Simulation summary

Al4InP5 in R3m, #160, (0001) in-plane biaxial strain of +1% by DFT-PBEsol -> strain energy 2.257 meV atom⁻¹, mean in-plane stress σ∥ (positive = tensile) 1.698 GPa
B3NP2 in Imm2, #44, +1.5% [010] uniaxial strain by DFT (LDA) -> strain energy 3.138 meV atom⁻¹, σ_uniaxial (tensile > 0) 7.054 GPa
Ge3Si in P-4m2, #115, +3% [001] uniaxial strain by DFT-PBEsol -> strain energy 6.245 meV atom⁻¹, σ_uniaxial (tensile > 0) 3.102 GPa
Sn2SiGe5 in Cm, #8, ε_biax = +3% in the (001) plane, all other strains zero by DFT-r2SCAN -> strain energy 20.05 meV atom⁻¹, mean in-plane stress σ∥ (positive = tensile) 3.955 GPa
NiPdGe in P4/nmm, #129, (110) in-plane biaxial strain of -1.5% by PET-OMAD-S (machine-learned potential) -> strain energy 6.094 meV atom⁻¹, mean in-plane stress σ∥ (positive = tensile) -4.955 GPa
TaCu3S3Te in R3m, #160, +3.38% [0001]/[1-100] shear strain by DFT-PBEsol -> strain energy 2.673 meV atom⁻¹, shearing stress (τ) 1.195 GPa
Sn4Cu in Ccce, #68, +2% [010] uniaxial strain by PET-MAD-S 1.6 (machine-learned potential) (remark: doubtful) -> strain energy 2.330 meV atom⁻¹, σ_uniaxial (tensile > 0) 1.497 GPa
AuAg2Pd6Mg3 in C2/m, #12, (001) in-plane biaxial strain of +0.8% by SevenNet-l3i5 (machine-learned potential) -> strain energy 1.364 meV atom⁻¹, mean in-plane stress σ∥ (positive = tensile) 1.645 GPa
GeSi10C in P3m1, #156, (0001) in-plane biaxial strain of -1% by HSE12s -> strain energy 2.727 meV atom⁻¹, mean in-plane stress σ∥ (positive = tensile) -2.401 GPa
Al2In4P3Sb3 in P3m1, #156, -1.6% [11-20] uniaxial strain by DFT-r2SCAN -> strain energy 1.615 meV atom⁻¹, σ_uniaxial (tensile > 0) -1.249 GPa
ZnCu2SiSe2Te2 in Fmm2, #42, uniaxially strained by +2% along [001], zero transverse strain by LDA+U -> strain energy 2.509 meV atom⁻¹, σ_uniaxial (tensile > 0) 1.806 GPa
Mg3ZnO4 in R-3m, +1.6% uniaxial strain along [1-100] by DFT-PBEsol -> strain energy 1.906 meV atom⁻¹, σ_uniaxial (tensile > 0) 4.241 GPa
SiO2 in P6322, +1.6% uniaxial strain along [0001] by Vashishta (force field) -> strain energy 0.901 meV atom⁻¹, σ_uniaxial (tensile > 0) 1.221 GPa
OsThH6 in R-3m, #166, (10-10) in-plane biaxial strain of +1% by DFT-r2SCAN -> strain energy 1.134 meV atom⁻¹, mean in-plane stress σ∥ (positive = tensile) 2.064 GPa
Al2CuAgO4 in P-6m2, #187, (0001) in-plane biaxial strain of -1% by PET-OMAD-S (machine-learned potential) -> strain energy 2.357 meV atom⁻¹, mean in-plane stress σ∥ (positive = tensile) -3.698 GPa
cooperite (PtS), +1% [100] uniaxial strain by PET-OMat-S (machine-learned potential) -> strain energy 0.762 meV atom⁻¹, σ_uniaxial (tensile > 0) 1.308 GPa
Al3MgBa in I-4m2, #119, +2% [100] uniaxial strain by SevenNet-l3i5 (machine-learned potential) -> strain energy 1.382 meV atom⁻¹, σ_uniaxial (tensile > 0) 0.880 GPa
CuSiO3 in Pmma, #51, +3% [010] uniaxial strain by PET-OMat-S+D3(BJ) (machine-learned potential) (remark: not the ground state) -> strain energy 9.595 meV atom⁻¹, σ_uniaxial (tensile > 0) 8.829 GPa
R-Nb2O5 in C2/m, +1% uniaxial strain along [010] by DFT-PBEsol -> strain energy 0.906 meV atom⁻¹, σ_uniaxial (tensile > 0) 2.150 GPa
RbK3Na2As2 in P3m1, -2% uniaxial strain along [11-20] by PET-OMat-S (machine-learned potential) -> strain energy 1.088 meV atom⁻¹, σ_uniaxial (tensile > 0) -0.511 GPa
NaRbS in P4/nmm, #129, -0.5% [001] uniaxial strain by DFT-r2SCAN -> strain energy 0.076 meV atom⁻¹, σ_uniaxial (tensile > 0) -0.124 GPa
rhombohedral graphite (C) in R-3m, -3.6% biaxial strain in the (0001) plane by DFT (LDA) -> strain energy 100.5 meV atom⁻¹, mean in-plane stress σ∥ (positive = tensile) -56.67 GPa
zinc-blende GaSb in F-43m, -2% biaxial strain in the (001) plane by optB86b-vdW -> strain energy 5.974 meV atom⁻¹, mean in-plane stress σ∥ (positive = tensile) -1.700 GPa
InP, +0.8% [110] uniaxial strain by OFR2 -> strain energy 0.394 meV atom⁻¹, σ_uniaxial (tensile > 0) 0.696 GPa
AgCs3Te in P6_3/m, #176, uniaxially strained by -1.5% along [0001], zero transverse strain by DFT (LDA) -> strain energy 1.192 meV atom⁻¹, σ_uniaxial (tensile > 0) -0.601 GPa
NaCuC2 in P4/mmm, +0.5% uniaxial strain along [100] by MACE-MPA-0 (machine-learned potential) -> strain energy 0.056 meV atom⁻¹, σ_uniaxial (tensile > 0) 0.203 GPa
CdCu2SiS2Te2 in C2, #5, +1% [001] uniaxial strain by DFT (LDA) -> strain energy 0.355 meV atom⁻¹, σ_uniaxial (tensile > 0) 0.518 GPa
GeBi2Te4 in R-3m, #166, -1.5% [0001] uniaxial strain by optPBE-vdW -> strain energy 0.682 meV atom⁻¹, σ_uniaxial (tensile > 0) -0.388 GPa
Li5HF4 in R-3m, #166, (0001) in-plane biaxial strain of +2% by DFT-r2SCAN -> strain energy 3.227 meV atom⁻¹, mean in-plane stress σ∥ (positive = tensile) 3.118 GPa
GaInAsSb in Pmm2, #25, uniaxially strained by -4.5% along [100], zero transverse strain by MACE-MPA-0+D3(BJ) (machine-learned potential) -> strain energy 15.35 meV atom⁻¹, σ_uniaxial (tensile > 0) -3.942 GPa
alpha-PbO2-type GeO2, +3.6% [001]/[010] shear strain by TM -> strain energy 3.551 meV atom⁻¹, shearing stress (τ) 4.006 GPa
GaRuMg in Pmmm, #47, (100) in-plane biaxial strain of +2.4% by MACE-MPA-0 (machine-learned potential) -> strain energy 7.846 meV atom⁻¹, mean in-plane stress σ∥ (positive = tensile) 2.795 GPa